When the bound F–vacancy pair, with the vacancy on the Si site, in trinickel silicide in Pm-3m (F adjacent to 12 Ni) is calculated with RPBE on rescaled r2SCAN geometries (remark: not checked against measurements), the vacancy trapping energy of interstitial fluorine neglecting zero-point energy (positive when trapping is favorable) is 2.68 eV. When the zirconium–vacancy pair moving on the hafnium sublattice in monoclinic hafnium oxide (path: the lowest for long-range travel along one line, charge -4) is calculated with r2SCAN (remark: not checked against measurements), the migration barrier is 3.17 eV. We ran HSE06-D3//r2SCAN+rVV10 on AlMe3 adsorbed on bare anatase TiO2(001) (molecularly adsorbed at 0.78 per nm²) (remark: not checked against measurements; the real surface's reconstruction is left out; at best metastable, as a reacted form is lower in r2SCAN+rVV10; a bond of the surface opens) and found that its adsorption energy with respect to half a free trimethylaluminium dimer is -2.21 eV. When one CH4 molecule in bridged organosilica glass (SiCOH) with 25% CH<sub>2</sub> and 75% O bridges (simulated as Si<sub>32</sub>C<sub>16</sub>O<sub>48</sub>H<sub>32</sub>) is calculated with transition-state theory on r2SCAN+rVV10 (remark: not checked against measurements; the glass is a bond-switching model; uncertain by an order of magnitude or more; a real film may be far more permeable; in some cells one of the path's saddles is unconfirmed, so the barrier may be too low), the dilute-gas permeability at 25 °C (log10 of the value in mol/(m s Pa), median of 5 cells) is -30.1, the dilute-gas permeability at 200 °C (log10 of the value in mol/(m s Pa), median of 5 cells) is -24.4 and the dilute-gas permeability at 400 °C (log10 of the value in mol/(m s Pa), median of 5 cells) is -21.4. When O-deficient site (V_O) with 2 Cl added, close to the a-Al<sub>2</sub>O<sub>3</sub>/a-InGaZnO<sub>4</sub> interface (d<sub>int</sub> = 0.6 Å (in a-Al<sub>2</sub>O<sub>3</sub>, from interface #1)) is calculated with r2SCAN (remark: one site in one model; a lower structure may be missing; not checked against measurements), the passivation reaction energy referenced to Cl<sub>2</sub> molecules, with the Fermi level at mid-gap of amorphous InGaZnO<sub>4</sub> (negative = exothermic) is 0.08 eV and the passivation reaction energy (negative if exothermic) from 2 HCl, releasing H<sub>2</sub>, Fermi level at mid-gap of amorphous InGaZnO<sub>4</sub> is 2.01 eV. We ran ωB97M-V//ωB97X-D3(BJ) on the separation of gas-phase Ge(NH<sub>2</sub>) into neutral Ge and NH<sub>2</sub> fragments (remark: not checked against measurements; an atom's spin-orbit lowering may be too small) and found that its bond strength (BDE, 0 K) is 3.63 eV. When Mg-Si co-doped h-BN-like AlN (12.5% Mg, 12.5% Si of cation sites), constrained to be planar (zero stress, one Al<sub>36</sub>Mg<sub>6</sub>Si<sub>6</sub>N<sub>48</sub> special quasirandom structure (SQS)) is calculated with HSE06 on r2SCAN+rVV10 geometries (remark: not checked against measurements), the energy relative to the wurtzite-type (B4) structure is 219.0 meV per formula unit. When one HCl molecule in amorphous SiO2 (at one cell's bottleneck, in a ring of 9 Si and 9 O atoms, centred 2.05 Å from the nearest atom of the undisturbed glass, closest contact H to O 1.70 Å) is calculated with r2SCAN on r2SCAN+rVV10 geometries (remark: not checked against measurements; a learned potential made the glass), the overall permeation barrier along the optimal minimum-energy path (MEP) through the glass, referenced to the isolated gas species is 1.54 eV and the overall diffusion barrier along the optimal minimum-energy path (MEP) through the glass, referenced to the lowest-energy site is 1.76 eV. We ran rev-vdW-DF2 on the Al/Ir-terminated (110) face of IrAl with one molybdenum atom substituted at a top-layer aluminum site and found that its height of the molybdenum atom over the uppermost atoms of the pristine surface is -0.08 Å, its distance of Mo from the ideal lattice position is 0.08 Å, its closest molybdenum–iridium contact distance is 2.62 Å, its closest molybdenum–aluminum contact distance is 2.99 Å, its AIM atomic charge q_Mo is 0.89 e and its maximal displacement magnitude among host atoms is 0.13 Å. When the gas-phase protolysis SiH(CH3)3 + HI → SiHI(CH3)2 + CH4 is calculated with ωB97X-D3(BJ), the entropy of reaction at 298 K and 1 bar is 3.3 J/(mol K) and the vibrational zero-point term in Δ<sub>r</sub>H is 10.0 kJ mol⁻¹. We ran LDA on wurtzite-type AlN with lutetium substituted on 16.7% of the cation sites ((0001) thin film, in-plane biaxial strain +2%, one Al<sub>40</sub>Lu<sub>8</sub>N<sub>48</sub> quasirandom supercell, homogeneous ferroelectric switching along the path through the planar h-BN-like configuration) (remark: the same calculation in r2SCAN+rVV10 missed its lab check; real films switch at far lower fields) and found that its theoretical intrinsic coercivity from the steepest slope of the polarization-reversal path, forward is 22.0 MV/cm and its intrinsic coercive field for backward switching, from the steepest slope of the energy path is 22.0 MV/cm. We ran PBE0-D3(BJ) on r2SCAN+rVV10 geometries on the reaction Al-O + NH3 → Al-NH2 + H-O of one molecule with one Al-O bond in a-Al<sub>2</sub>O<sub>3</sub> (one representative bond, d(Al–O) = 1.82 Å, forming ∠Al–O–Al = 118° and 132°, attacked Al bound to 5 O, leaving O to 3 Al) (remark: barely checked against measurements; a learned potential made the glass; other bonds change too; probably about 0.2 eV too low, to judge by coupled cluster on molecules; the search is unsure in glasses with a metal; includes the molecule's move from another atom, where it may react more easily; the attacked bond doesn't fully break) and found that its transition-state energy above the molecule's lowest state beside the bond is 0.78 eV. When aluminum in Fm-3m (stretched along [100] with all other stress components relaxed to a constant 4 GPa hydrostatic pressure, stress and strain in excess of their hydrostatic values) is calculated with r2SCAN (remark: past the first instability in r2SCAN), the true stress in tension at 35% strain is 19.3 GPa, the true stress in tension at 37.5% strain is 19.2 GPa and the true stress in tension at 40% strain is 18.9 GPa. We ran r2SCAN-D4//ωB97X-D3(BJ) on dissociative electron ionisation of an isolated CF<sub>3</sub>CHFCHF<sub>2</sub> molecule into CHF<sub>2</sub>CFCF<sub>3</sub>⁺, atomic hydrogen and 2 outgoing electrons (parent molecule: 1,1,1,2,3,3-hexafluoropropane) and found that its 0 K thermochemical threshold energy is 13.83 eV. We ran LAK on r2SCAN geometries on a Zn atom (neighbours O at 1.92, 1.94 and 2.21 Å; H at 1.65 Å; nearest metal Zn at 2.93 Å; 1.65 Å from the defect) at an O vacancy holding one H (charge 0; as H on metal; the missing O was bonded to 1 In, 1 Ga and 1 Zn; nearest metals Zn at 1.9 Å, In at 2.2 Å, Ga at 2.9 Å, Zn at 3.3 Å and Zn at 3.7 Å) in amorphous mixed oxide of indium, gallium and zinc in the atomic proportions 1:3:2 (remark: not checked against measurements; a learned potential made the glass; the isotropic part lacks core polarization; this form is never the stable one in HSE06) and found that its ⁶⁷Zn Fermi contact coupling constant is 63.8 MHz, its ⁶⁷Zn hyperfine principal value (smallest in magnitude) is 60.2 MHz, its ⁶⁷Zn hyperfine coupling A<sub>yy</sub> (intermediate-magnitude principal value) is 61.5 MHz and its principal ⁶⁷Zn hyperfine coupling constant of largest magnitude is 69.6 MHz. We ran transition-state theory on rev-vdW-DF2//r2SCAN+rVV10 on the reaction MoF6 → MoF5* + F* at a full inhibitor layer of aniline (bound by aniline → C6H6N* + ½ H2; 4.5 per nm²) on bare TiN(100) (1.78 nm² cell, gas at 10 Pa) (remark: not checked against measurements; from a constrained structure, not a true saddle; the adsorbed precursor is ionized, so this holds only at about one per cell; the rate leaves out the wait in a deeper state, so may be far too fast; the top may be a constrained point on the way into the layer; with estimated vibrations) and found that its Arrhenius activation energy of the surface reaction starting from the adsorbed state at 400 °C is 1.77 eV and its lg(k/s⁻¹) for the reaction starting from the adsorbed state, 400 °C is -1.1. When gaseous SiHFClBr⁻ (doublet, anion of: bromochlorofluorosilane) is calculated with ωB97X-D3(BJ), the E<sub>ZPE</sub> is 0.351 eV, the ω<sub>min</sub> (harmonic) is 118 cm-1 and the ω<sub>max</sub> (harmonic) is 2158 cm-1. We ran ωB97M-V/C-PCM//B3LYP-D4 on H<sub>3</sub>O⁺-mediated Si–O bond hydrolysis in Si(OSiH<sub>3</sub>)(CH<sub>3</sub>)<sub>2</sub>–OSiH<sub>3</sub> (low-k SiCOH cluster model) in aqueous solution (3 added explicit waters, c(etchant) = 1 mol/L, along the associative path) (remark: this method missed its lab check; the change with temperature is unreliable; probably too high, as the hydronium must stay beside the bond) and found that its log10(k<sub>Eyring</sub>/s⁻¹) per bond at 80 °C with 1 mol/L etchant is -2.0 and its log10(k<sub>Eyring</sub>/s⁻¹) per bond at 160 °C with 1 mol/L etchant is -0.8. When the gas-phase ion-pair dissociation e⁻ + HfF<sub>4</sub> → HfF<sub>3</sub>⁺ + F⁻ + e⁻ is calculated with PBE0-D3(BJ)//ωB97X-D3(BJ) (remark: not checked against measurements), the 0 K thermochemical threshold energy is 11.59 eV. When the gas-phase dissociation Ge(CH2SiMe3)Cl3 → GeCl3 + CH2SiMe3 is calculated with ωB97M-V//ωB97X-D3(BJ) (remark: not checked against measurements), the bond strength (BDE, 0 K) is 3.43 eV. We ran r2SCAN on a Cu_Ru substitutional defect at the Σ9 (221)[1-10] symmetric tilt GB in RuAl (CsCl type) (one Ru atom replaced by solute per 0.80 nm² of GB, 2.9 Å from the boundary plane) (remark: not checked against measurements) and found that its energy change on moving the solute from a substitutional site in bulk RuAl to the segregation site is -0.18 eV. When a Ga atom (with a share of the trapped electrons; neighbours O at 1.86, 1.90 and 1.94 Å; nearest metal In at 2.76 Å; 3.07 Å from the defect) at interstitial H (charge -1; as a hydroxyl; nearest metals Zn at 2.7 Å, Ga at 2.7 Å, Zn at 2.7 Å, In at 2.8 Å and In at 3.0 Å) in amorphous mixed oxide of indium, gallium and zinc in the atomic proportions 4:2:3 is calculated with r2SCAN (remark: not checked against measurements; a learned potential made the glass; metals trap two of the electrons, and in HSE06 such forms are almost never as stable as charge +1; includes a lasting rearrangement of the glass; without the cell's charged background, about 0.2 eV higher per unit of positive charge; with the core hole its sign may differ), the initial-state chemical shift of the Ga 1s binding energy from its mean in the defect-free film is 0.34 eV and the Ga 1s binding energy shift in the initial-state approximation, relative to the same atom without the defect is 0.35 eV. When an extra Cu atom in amorphous Al3O3N (mean over cells' lowest sites) is calculated with r2SCAN (remark: not checked against measurements; a learned potential made the glass; a charge between them is left out, as it didn't stay on the guest), the (+/-) thermodynamic transition level above the valence band edge is 3.05 eV. We ran B2GP-PLYP-D3(BJ)//ωB97X-D3(BJ) on gaseous CF3CH=CF2 (name: 1,1,3,3,3-pentafluoropropene) (remark: not checked against measurements) and found that its anion vertical electron detachment energy (VEDE) is 1.63 eV. When an In atom (neighbours O at 2.06, 2.13, 2.18, 2.32 and 2.43 Å; nearest metal In at 3.18 Å; 6.34 Å from the defect) at an O vacancy (charge +1; the missing O was bonded to 1 In and 3 Zn; nearest metals Zn at 1.7 Å, In at 1.8 Å, Zn at 2.2 Å, Zn at 2.7 Å and In at 3.2 Å) in amorphous indium-zinc oxide (1:2 In:Zn) is calculated with LAK on r2SCAN geometries (remark: a learned potential made the glass; it may ionize in a larger cell; this form is never the stable one in HSE06), the N<sub>s</sub>↑ − N<sub>s</sub>↓ in the atom's PAW sphere is 0.002 electrons, the p-orbital spin population in the atom's PAW sphere is 0.000 electrons and the d-projected spin population within the atomic PAW sphere is 0.000 electrons. We ran rev-vdW-DF2 on the (100) surface of Al3Sc in Pm-3m (outer planes as cut: AlSc/Al2/AlSc/Al2 at depths of 0.0/2.0/4.1/6.1 Å) (remark: not checked against measurements) and found that its γ<sub>surf</sub> (at mid-range chemical potentials) is 1.47 J m-2, its γ<sub>surf</sub> (Al-poor limit) is 1.27 J m-2 and its γ<sub>surf</sub> (Al-rich limit) is 1.68 J m-2. When an In atom (with a share of the trapped electrons; neighbours O at 2.12, 2.23, 2.25 and 2.28 Å; H at 2.03 Å; nearest metal Ga at 2.76 Å; 1.98 Å from the defect) at an O vacancy holding one H (charge -1; as H on metal; the missing O was bonded to 3 In and 1 Ga; nearest metals Ga at 1.4 Å, In at 2.0 Å, In at 2.5 Å, In at 3.6 Å and Ga at 3.9 Å) in amorphous In-Ga-Zn oxide (In:Ga:Zn = 3:1:1) is calculated with r2SCAN (remark: such values missed their lab check, which had only other elements; a learned potential made the glass; metals trap two of the electrons, and in HSE06 such forms are almost never as stable as charge +1), the ¹¹⁵In quadrupolar coupling constant C_Q is 215 MHz and the EFG asymmetry parameter η is 0.50. When the aqueous conversion of [Mn(NH3)3(H2O)3]²⁺ (octahedral, sextet) to [Mn(NH3)3(H2O)2]²⁺ (trigonal bipyramidal, sextet) (balanced by liquid water) is calculated with PBE0-D3(BJ)/SMD//B3LYP-D4 with no outer waters (remark: not checked against measurements), the standard Gibbs energy change at 25 °C is 6.8 kJ mol⁻¹. When a surface Si atom (bonded to 4 Ni and Si, and to W of the adsorbate; 0.2 Å above the adsorbate-free surface's top heavy atom) beside reacted WOCl4 (split into Cl3OW (on Ni and Si) and Cl (on Si)) on NiSi(010) (clean surface, Pnma indexing, b = shortest axis) (θ = 0.89 nm⁻²) is calculated with r2SCAN on r2SCAN+rVV10 geometries (remark: the thin slab distorts; the surface is metastable, as it has a lower form; other products may be lower), the ground-state Bader charge of Si is 0.32 e and the Bader charge on Si in the core-hole state, including the charge of the hole is -0.54 e. When Pt migration by the interstitial mechanism in β-Si3N4 in P63/m (path: the lowest for long-range travel along one line, charge 0) is calculated with HSE06 (remark: not checked against measurements), the migration barrier is 0.52 eV, the activation volume for migration (positive when the barrier increases with pressure) is -0.1 Å³, the biaxial strain sensitivity of the activation energy for migration, (001) plane, tension positive is -27 meV/%, the smallest signed change in migration barrier per unit tensile strain over all orientations, uniaxial stress along [100] is -87 meV/% and the highest change in migration barrier per unit tensile strain over all orientations, uniaxial stress along [100] is 52 meV/%. We ran r2SCAN on L12 Cu<sub>3</sub>Au in Pm-3m (DFT-r2SCAN optimised crystal structure) and found that its Sharvin conductance per unit area through the (001) plane is 0.782 ×10¹⁵ S/m², its Sharvin conductance per unit area through the (110) plane is 0.834 ×10¹⁵ S/m² and its Sharvin conductance per unit area through the (111) plane is 0.832 ×10¹⁵ S/m². When the gas-phase ligand exchange Ni(CH2CHCH2)Cp + AlI3 → NiCpI + Al(CH2CHCH2)I2 is calculated with ωB97X-D3(BJ), the Ni-I bond length in the first product (bond formed by the reaction) is 2.40 Å, the Mayer's bond order for the new nickel-iodine bond in the first-listed product is 1.12, the Hirshfeld charge q(Ni) in the first product is 0.20 e, the new Al–C bond length in the second product is 1.95 Å, the Mayer bond order of the second product's new aluminum–carbon bond is 1.57 and the partial atomic charge of aluminum in the second product (Hirshfeld method) is 0.38 e.